Simulation summary

At the LDA level, Ca2MnN2 [C2/m] (remark: not the ground state) shows a formation energy from the elements of -1.1 eV/atom. According to WC, Be3CdS2Se2 [R3m, no. 160] (remark: doubtful: it includes the strain energy of another functional's geometry) has a formation energy from the elements of -0.8 eV/atom.